First-principles data

CsRbTiCl₆ (space group F4̄3m, cubic), keeping the CsRbZrCl₆ lattice by DFT-PBE -> lowest zone-center optical phonon frequency (negative if imaginary) 16.87 cm^-1, average high-frequency dielectric constant 2.869, long-wavelength index of refraction (isotropic average) 1.694, birefringence (n_e − n_o) 0.000
AgCu₄Al₅ (space group C2/m, monoclinic) by PET-OMat-S (machine-learned potential) -> lowest zone-center optical phonon frequency (negative if imaginary) 86.14 cm^-1